According to r²SCAN+rVV10, the 180° domain wall on the (31-40) plane in wurtzite MgTe (an IDB* with a kink every 3½ cells, whose step moves those kinks, at +3% biaxial strain across the polar axis) (remark: not checked against measurements; small changes of the gap are unreliable) has a theoretical E_g (of a single domain, on the supercell's k-mesh) of 2.79 eV, a theoretical E_g (with the walls, on the supercell's k-mesh) of 2.76 eV, a valence-band offset relative to a single domain of 0.03 eV and a CBO relative to a single domain of 0.00 eV.
At the HSE06 on r²SCAN+rVV10 geometries level, polar o-HfO2 with 3.12% of the cations replaced by Ca and 1.56% of the O sites left vacant as compensation ((111) film at +3% biaxial strain, one quasi-random Hf31CaO63 cell, uniform polarization reversal with oxygen crossing the cation planes, through Pbcm) shows a theoretical E_g (at the transition state) of 5.11 eV.
At the HSE06 level, wurtzite AlN with Ca on 4.17% of the cation sites and O on 4.17% of the anion sites (stress-free, one quasi-random Al46Ca2N46O2 cell) (remark: this method missed its lab check) shows a theoretical E_g (counting any defect levels) of 5.12 eV.
According to HSE06, wurtzite-type Al0.83Sc0.17N with lutetium substituted on 12.5% of the cation sites (stress-free, one quasi-random Al34Sc8Lu6N48 cell) (remark: this method missed its lab check) has a theoretical E_g (counting any defect levels) of 4.68 eV.
At the LDA level, monoclinic (P21/c) ZrO2 with Ti on 12.5% of the cation sites (clamped to the polar phase's (001) plane at -2% biaxial strain, in its own lowest orientation, one quasi-random Zr28Ti4O64 cell) (remark: not checked against measurements) shows a theoretical E_g (counting any defect levels) of 3.06 eV.
According to HSE06 on r²SCAN+rVV10 geometries, wurtzite-type Al0.83Sc0.17N with yttrium substituted on 4.17% of the cation sites (stress-free, one quasi-random Al38Sc8Y2N48 cell, lowest unconstrained path found for polarization reversal in 48 formula units) has a theoretical E_g (at the transition state) of 4.35 eV.
At the LDA level, perovskite SrTiO3 with 1 Y_Ti and 1 Nb_Ti substitutions in 8 formula units (lowest arrangement found, stress-free, space group P1) (remark: not checked against measurements) shows a theoretical E_g of 2.09 eV.
At the HSE06 on r²SCAN+rVV10 geometries level, Hf0.5Zr0.5O2:(Ca,Nb) in the polar Pca2₁ phase, on 6.25% and 12.5% of cation sites respectively (stress-free, one quasi-random Hf13Zr13Nb4Ca2O64 cell, lowest unconstrained path found for polarization reversal in 32 formula units) shows a theoretical E_g (at the transition state) of 4.63 eV.
According to HSE06 on r²SCAN+rVV10 geometries, B-substituted GaN in the layered hexagonal phase, kept flat, with B at 8.33% cation-site occupancy (clamped to the wurtzite phase's (0001) plane at -2% biaxial strain, one quasi-random Ga44B4N48 cell) (remark: this method missed its lab check) has a theoretical E_g (counting any defect levels) of 3.34 eV.
At the HSE06 on r²SCAN+rVV10 geometries level, rock salt Al0.83Sc0.17N with O on 12.5% of the anion sites and compensating vacancies on 4.17% of the cation sites (stress-free, one quasi-random Al38Sc8N42O6 cell) (remark: this method missed its lab check) shows a theoretical E_g (counting any defect levels) of 3.70 eV.
According to r²SCAN, La/Ta co-doped tetragonal Hf0.5Zr0.5O2 (P42/nmc) with 6.25% La and 6.25% Ta on the cation sites (stress-free, one quasi-random Hf14Zr14La2Ta2O64 cell) (remark: not checked against measurements) has a theoretical E_g (counting any defect levels) of 4.32 eV.
According to HSE06, vacancy-compensated Sb-doped Hf0.5Zr0.5O2 (monoclinic, P21/c) with 6.25% Sb on cation sites and 1.56% vacancies on O sites (stress-free, one quasi-random Hf15Zr15Sb2O63 cell) (remark: not checked against measurements) has a theoretical E_g (counting any defect levels) of 3.22 eV.
At the PBEsol level, vacancy-compensated Ca-doped HfO2 (monoclinic, P21/c) with 6.25% Ca on cation sites and 3.12% vacancies on O sites (clamped to the polar phase's (001) plane at +2% biaxial strain, in its own lowest orientation, one quasi-random Hf30Ca2O62 cell) (remark: not checked against measurements) shows a theoretical E_g (counting any defect levels) of 3.58 eV.
At the r²SCAN+rVV10 level, tetragonal (P42/nmc) ZrO2 with Ba on 6.25% of the cation sites and compensating vacancies on 3.12% of the O sites (clamped to the polar phase's (001) plane at 0% biaxial strain, in its own lowest orientation, one quasi-random Zr30Ba2O62 cell) (remark: not checked against measurements; the tetragonal cell is distorted, and is tetragonal only on average) shows a theoretical E_g (counting any defect levels) of 4.05 eV.
At the HSE06 level, In-doped tetragonal (P42/nmc) HfO2 with In on 18.8% of cation sites and compensating vacancies on 4.69% of O sites (stress-free, one quasi-random Hf26In6O61 cell) (remark: not checked against measurements; the tetragonal cell is distorted, and is tetragonal only on average) shows a theoretical E_g (counting any defect levels) of 4.64 eV.
At the HSE06 on r²SCAN+rVV10 geometries level, CaTiO3 in the perovskite structure with 1 Sc and 1 F substituting for Ti and O, respectively, per 8 f.u. (lowest arrangement found, stress-free, space group P1) (remark: not checked against measurements) shows a theoretical E_g of 4.01 eV.